Calculated properties

* ZnSe [I-4m2], I substituting for Se, under -1% of biaxial strain in the (001) plane, 1 in 16: PET-MAD-S 1.6+D3(BJ) (machine-learned potential) substitution energy 0.78 eV
* CrB-type CaSi [No. 63], Sb_Si, 1 in every 16 substituted: r2SCAN (remark: doubtful: it includes the strain energy of another functional's geometry) substitution energy -0.13 eV
* CuBi intermetallic [No. 194], Sb_Bi, 1 in every 16 substituted: PBEsol substitution energy -0.16 eV
* Cd2ZnS3 [P3m1], Al substituting for Zn, 1 in 4: PET-OMat-S+D3(BJ) (machine-learned potential) substitution energy 0.04 eV
* BiSbTe3 [No. 160], Si_Bi, 1 in every 7 substituted: PBE+D3(BJ) substitution energy 1.09 eV
* ordered InSe0.5S0.5, Te_Se in a sheet, 1 in every 9 substituted: PBEsol (remark: doubtful: it includes the strain energy of another functional's geometry) substitution energy 0.58 eV
* Sc3Al2N5 [R-3m], Sn substituting for Al, 1 in 8: PBE (remark: doubtful: it includes the strain energy of another functional's geometry) substitution energy 4.19 eV
* Ta3Nb [Fm-3m], Ti substituting for Ta (next to 4 Nb and 4 Ta), 1 in 24: optB88-vdW (remark: doubtful: it includes the strain energy of another functional's geometry) substitution energy 0.14 eV
* yttrium scandium aluminum nitride (Y2Sc2AlN5) [No. 160], O_N (next to 6 Y), 1 in every 15 substituted: r2SCAN (remark: doubtful: it includes the strain energy of another functional's geometry) substitution energy -3.11 eV
* ordered CdS0.5Te0.5 [No. 156], Mn_Cd (next to 3 S and 1 Te), 1 in every 18, with +3% equibiaxial strain parallel to (0001) in the ordered crystal's frame: r2SCAN (remark: doubtful: it includes the strain energy of another functional's geometry) substitution energy -0.24 eV
* cadmium tin phosphide (CdSnP2) [No. 160], Bi_Sn, 1 in every 7 substituted: r2SCAN (remark: doubtful: it includes the strain energy of another functional's geometry) substitution energy 0.97 eV
* indium fluoride (InF3) [No. 167], Sn_In, 1 in every 8 substituted: PBEsol substitution energy 1.03 eV
* hafnium zirconium titanium nitride (HfZrTiN3) [No. 156], Bi_Ti, 1 in every 4 substituted: r2SCAN substitution energy 8.34 eV
* lutetium niobium selenide (LuNbSe4) [No. 187], Ta_Nb, -1% biaxial strain in the (0001) plane, 1/4 doping: PBE (remark: doubtful: it includes the strain energy of another functional's geometry) substitution energy 0.23 eV
* ordered Sr0.6Ca0.4O [No. 12], Ba_Sr (site 2 of 2), 1 in every 9 substituted: PBE (remark: doubtful: it includes the strain energy of another functional's geometry) substitution energy 0.90 eV
* sodium strontium arsenide (NaSrAs) [No. 189], Se_As (next to 6 Na and 3 Sr), 1 in every 9 substituted: rev-vdW-DF2 (remark: doubtful: it includes the strain energy of another functional's geometry) substitution energy -0.31 eV
* In3NP2 [Pm], Ge substituting for N (site 2 of 2), 1 in 4: PBEsol substitution energy 0.69 eV
* thenardite (Na2SO4), Cl_O, 1 in every 16 substituted: PW91 (remark: doubtful: it includes the strain energy of another functional's geometry) substitution energy 2.96 eV
* AgAl6 intermetallic [No. 12], Zn_Ag, 1 in every 4 substituted: PBE (remark: doubtful: it includes the strain energy of another functional's geometry) substitution energy 0.03 eV
* KNa2AsO4 [No. 121], Si_As, 1 in every 4 substituted: PBE+D3(BJ) (remark: doubtful: it includes the strain energy of another functional's geometry) substitution energy -2.54 eV
* W2S3Te [P3m1], As substituting for S (site 3 of 3), 1 in 12: LDA (remark: doubtful: it includes the strain energy of another functional's geometry) substitution energy 1.77 eV
* Zn6SSe5 [No. 1], As_Se (site 2 of 5), 1 in every 10 substituted: AM05 (remark: doubtful: it includes the strain energy of another functional's geometry) substitution energy 1.99 eV
* Ag5O6I [No. 167], Hg_Ag (9-fold site), 1 in every 10 substituted: PBEsol substitution energy -0.11 eV
* C15 ZrMo2 [No. 227], Ta_Mo, 1 in every 16 substituted: PBEsol substitution energy 0.01 eV
* Ti2ZrCN2 [No. 139], vanadium incorporated on the titanium sublattice, 1 in every 10 substituted: PBEsol substitution energy 1.61 eV
* ScTaC2 [R-3m], W substituting for Ta, 1 in 7: PBEsol substitution energy 1.03 eV
* IrRh2Sn intermetallic [No. 139], Ru_Ir, 1 in every 8 substituted: PET-OMAD-S (machine-learned potential) substitution energy 0.07 eV
* ordered Zr0.25Ti0.75N [No. 221], vanadium incorporated on the zirconium sublattice, 1 in every 4 substituted: PBEsol substitution energy 0.91 eV
* tungsten titanium silicide (WTi3Si4) [No. 25], Sc_Ti (site 1 of 3), 1 in every 12 substituted: r2SCAN substitution energy 0.51 eV
* gamma-Ge3N4, Al_Ge (4-fold site), 1 in every 12 substituted: PBE substitution energy -1.08 eV
* KNa3In2Al2 intermetallic [No. 115], Sn_In (site 2 of 2), 1 in every 8 substituted: PBE+D3 substitution energy 0.14 eV
* ordered Hf0.25Zr0.75N [No. 221], O_N (next to 6 Zr), 1 in every 16 substituted: MACE-MPA-0 (machine-learned potential) substitution energy -1.64 eV